Simulation summary

NaTa3O8 (space group Ibam) was studied in the study of doping limits (r2SCAN, against HSE06's band edges), where its CBM energy minus n-type Fermi-level pinning energy equals 0.12 eV and its p-type pinning energy relative to the VBM equals 1.64 eV.
Within the study of doping limits (r2SCAN, against HSE06's band edges), Cd2ZnTe2Se (space group Cmc2_1) is found to have a CBM energy minus n-type Fermi-level pinning energy of -0.34 eV, a p-type pinning energy relative to the VBM of -0.34 eV and a max(n-type doping limit below CBM, p-type doping limit above VBM) of -0.34 eV.
ordered CuGa0.5Al0.5S2 (space group I-4) was studied in the study of doping limits (r2SCAN, against HSE06's band edges), where its CBM energy minus n-type Fermi-level pinning energy equals 1.03 eV and its p-type pinning energy relative to the VBM equals -0.27 eV.
Within the study of doping limits (r2SCAN+rVV10, against HSE06's band edges), MgZn2S3 (space group Cmc2_1) is found to have a CBM energy minus n-type Fermi-level pinning energy of 0.37 eV and a p-type pinning energy relative to the VBM of -0.05 eV.
Within the study of doping limits (r2SCAN+rVV10, against HSE06's band edges), YInTe2 (space group R-3m) is found to have a CBM energy minus n-type Fermi-level pinning energy of 0.73 eV and a p-type pinning energy relative to the VBM of -0.92 eV.
Within the study of doping limits (r2SCAN, against HSE06's band edges), BaLaCuS3 (space group Pnma) is found to have a CBM energy minus n-type Fermi-level pinning energy of 0.47 eV and a p-type pinning energy relative to the VBM of 0.05 eV.
Within the study of doping limits (r2SCAN, against HSE06's band edges), GaAlP2 (space group P-4m2) is found to have a CBM energy minus n-type Fermi-level pinning energy of -0.50 eV, a p-type pinning energy relative to the VBM of -0.27 eV and a lower of the n-type and p-type doping limits of -0.50 eV.
Within the study of doping limits (r2SCAN, against HSE06's band edges), PbAl2S4 (space group Cccm) is found to have a CBM energy minus n-type Fermi-level pinning energy of 0.81 eV, a p-type pinning energy relative to the VBM of 1.08 eV and a max(n-type doping limit below CBM, p-type doping limit above VBM) of 1.08 eV.
AgIn3As2Se2 (space group P-4m2) was studied in the study of doping limits (r2SCAN+rVV10, against HSE06's band edges), where its CBM energy minus n-type Fermi-level pinning energy equals -0.46 eV and its p-type pinning energy relative to the VBM equals 0.37 eV.
RhPS (space group P2_13) was studied in the study of doping limits (r2SCAN, against HSE06's band edges), where its CBM energy minus n-type Fermi-level pinning energy equals -0.25 eV, its p-type pinning energy relative to the VBM equals 0.13 eV and its lower of the n-type and p-type doping limits equals -0.25 eV.
Within the study of doping limits (r2SCAN, against HSE06's band edges), Cu2MgIn2S5 (space group Cm) is found to have a CBM energy minus n-type Fermi-level pinning energy of 0.16 eV and a p-type pinning energy relative to the VBM of 0.15 eV.
Within the study of doping limits (r2SCAN, against HSE06's band edges), DyAsTe (space group Pnma) is found to have a CBM energy minus n-type Fermi-level pinning energy of -0.37 eV and a p-type pinning energy relative to the VBM of -0.48 eV.
Within the study of doping limits (r2SCAN+rVV10, against HSE06's band edges), Ag2HgSnTe2S2 (space group C2) is found to have a CBM energy minus n-type Fermi-level pinning energy of -0.088 eV and a p-type pinning energy relative to the VBM of 0.20 eV.
Within the study of doping limits (r2SCAN+rVV10, against HSE06's band edges), AgCuCdSnSe4 (space group I-4) is found to have a CBM energy minus n-type Fermi-level pinning energy of 0.00 eV, a p-type pinning energy relative to the VBM of 0.22 eV and a max(n-type doping limit below CBM, p-type doping limit above VBM) of 0.22 eV.
Within the study of doping limits (r2SCAN+rVV10, against HSE06's band edges), CsDyZnSe3 (space group Cmcm) is found to have a CBM energy minus n-type Fermi-level pinning energy of 0.53 eV, a p-type pinning energy relative to the VBM of -0.21 eV and a lower of the n-type and p-type doping limits of -0.21 eV.
Within the study of doping limits (r2SCAN, against HSE06's band edges), Ca3Ga4O9 (space group Cmm2) is found to have a CBM energy minus n-type Fermi-level pinning energy of -0.16 eV and a p-type pinning energy relative to the VBM of 1.19 eV.
Within the study of doping limits (r2SCAN, against HSE06's band edges), Ca2ZnP2 (space group Cmc2_1) is found to have a CBM energy minus n-type Fermi-level pinning energy of 0.12 eV, a p-type pinning energy relative to the VBM of -0.12 eV and a lower of the n-type and p-type doping limits of -0.12 eV.
Within the study of doping limits (r2SCAN, against HSE06's band edges), barium copper sulfur fluoride (space group P4/nmm) is found to have a CBM energy minus n-type Fermi-level pinning energy of 1.86 eV and a p-type pinning energy relative to the VBM of -0.43 eV.
K2Zn3SiAs4 (space group C222) was studied in the study of doping limits (r2SCAN+rVV10, against HSE06's band edges), where its CBM energy minus n-type Fermi-level pinning energy equals 0.34 eV and its p-type pinning energy relative to the VBM equals -0.11 eV.
Mg2SnSiP4 (space group I-4) was studied in the study of doping limits (r2SCAN+rVV10, against HSE06's band edges), where its CBM energy minus n-type Fermi-level pinning energy equals 0.291 eV and its p-type pinning energy relative to the VBM equals 0.78 eV.
CuGeAsS (space group R3m) was studied in the study of doping limits (r2SCAN, against HSE06's band edges), where its CBM energy minus n-type Fermi-level pinning energy equals -0.47 eV, its p-type pinning energy relative to the VBM equals -0.78 eV and its lower of the n-type and p-type doping limits equals -0.78 eV.
Within the study of doping limits (r2SCAN+rVV10, against HSE06's band edges), CuAlTe2 (space group I-42d) is found to have a CBM energy minus n-type Fermi-level pinning energy of 1.438 eV and a p-type pinning energy relative to the VBM of -0.33 eV.
Within the study of doping limits (r2SCAN, against HSE06's band edges), bixbyite In2O3 (space group Ia-3) is found to have a CBM energy minus n-type Fermi-level pinning energy of -2.18 eV and a p-type pinning energy relative to the VBM of 0.94 eV.
Zn2SnSiN4 (space group Pmn21) was studied in the study of doping limits (r2SCAN+rVV10, against HSE06's band edges), where its CBM energy minus n-type Fermi-level pinning energy equals 0.17 eV and its p-type pinning energy relative to the VBM equals 0.81 eV.